First-principles data

We ran DFT-PBEsol on B2 WMo (space group Pm-3m) and found that its DOS within ~0.2 eV of EF is 0.519 states/eV per atom, its average electron speed at the Fermi level is 6.433 10⁵ m/s, its VRH shear modulus G is 142.8 GPa, its Hill Young's modulus EH is 370.3 GPa, its elastic constant C11 is 525.8 GPa and its elastic constant C12 is 192.6 GPa.
When TiNbMo₂ (space group C2/m, no. 12) (+1.5% [001]/[010] shear strain) is calculated with DFT-PBEsol, the DOS within ~0.2 eV of EF is 1.084 states/eV per atom, the average electron speed at the Fermi level is 4.666 10⁵ m/s, the strain energy is 0.872 meV atom⁻¹ and the shear stress component is 1.158 GPa.
We ran DFT-PBE on Os₂CdZn₄Ga (space group R3̄m, no. 166) (at 16 GPa) and found that its DOS within ~0.2 eV of EF is 0.356 states/eV per atom.
Experimentally, unstrained Fe (Im-3m) has an ordered moment of 2.18 μB (for Fe, net of 3d and 4s parts, neutron diffraction). We ran DFT-PBE on bcc Fe (space group Im3̄m, no. 229) (-1.5% (001) biaxial strain) and found that its DOS within ~0.2 eV of EF is 0.966 states/eV per atom, its average electron speed at the Fermi level is 4.006 10⁵ m/s, its spin polarization ratio near the Fermi energy is 45.71 %, its largest local magnetic moment (spin contribution) is 2.153 μB, its strain energy is 5.341 meV atom⁻¹ and its average in-plane stress (σxx + σyy)/2 (tensile > 0) is -4.624 GPa.
When Hf₆CN₃ (space group Pm, no. 6) is calculated with RPBE, the DOS within ~0.2 eV of EF is 0.459 states/eV per atom.
We ran DFT-PBEsol on NiW₂ (space group Fm3̄m, no. 225) (with the lattice vectors of NiCu₂) and found that its DOS within ~0.2 eV of EF is 1.003 states/eV per atom, its average electron speed at the Fermi level is 4.562 10⁵ m/s, its elastic constant C11 is 578.1 GPa, its elastic constant C12 is 460.3 GPa, its elastic constant C44 is -72.79 GPa and its largest local magnetic moment (spin contribution) is 0.000 μB.
When BeReN₂ (space group P6₃/mmc, no. 194) is calculated with DFT (LDA), the DOS within ~0.2 eV of EF is 0.518 states/eV per atom.
When cubic perovskite BaNbO3 (space group Pm-3m) is calculated with DFT (LDA), the DOS within ~0.2 eV of EF is 0.232 states/eV per atom, the VRH shear modulus G is 106.8 GPa, the Hill Young's modulus EH is 272.5 GPa, the elastic constant C11 is 389.2 GPa, the elastic constant C12 is 109.8 GPa and the elastic constant C44 is 89.07 GPa.
We ran r2SCAN+rVV10 on CaZnGeSb2 (space group P-6m2) and found that its DOS within ~0.2 eV of EF is 0.301 states/eV per atom.
Experiment gives InAs (F-43m) a shear modulus of 28 GPa and a Young's modulus of 74 GPa. We ran DFT-PBE on rock-salt InAs and found that its DOS within ~0.2 eV of EF is 0.612 states/eV per atom, its average electron speed at the Fermi level is 8.016 10⁵ m/s, its VRH shear modulus G is 25.66 GPa, its Hill Young's modulus EH is 67.53 GPa and its ΔE relative to the WZ phase is 186.8 meV atom⁻¹.
When PdNiCuAg (space group Cm, no. 8) is calculated with DFT (LDA), the DOS within ~0.2 eV of EF is 0.929 states/eV per atom, the average electron speed at the Fermi level is 2.725 10⁵ m/s, the spin polarization ratio near the Fermi energy is -37.12 % and the largest local magnetic moment (spin contribution) is 0.246 μB.
When CeLaRu₄ (space group F4̄3m, no. 216) is calculated with DFT-PBE (remark: doubtful), the DOS within ~0.2 eV of EF is 0.998 states/eV per atom.
We ran DFT-r2SCAN on CdB4Sn (space group Pmmm) and found that its DOS within ~0.2 eV of EF is 0.255 states/eV per atom.
We ran DFT-PBE on Cd₃SeTe₂ (space group C222, no. 21) (-3% (100) biaxial strain) and found that its DOS within ~0.2 eV of EF is 0.008 states/eV per atom, its strain energy is 11.49 meV atom⁻¹ and its average in-plane stress (σxx + σyy)/2 (tensile > 0) is -1.990 GPa.
We ran AM05 on MoNiCuAl (space group Pmmm, no. 47) and found that its DOS within ~0.2 eV of EF is 1.045 states/eV per atom and its average electron speed at the Fermi level is 2.557 10⁵ m/s.
We ran DFT (LDA) on TaVSe₂ (space group R3̄m, no. 166) (with the lattice vectors of TaVS₂) and found that its DOS within ~0.2 eV of EF is 1.001 states/eV per atom and its average electron speed at the Fermi level is 3.633 10⁵ m/s.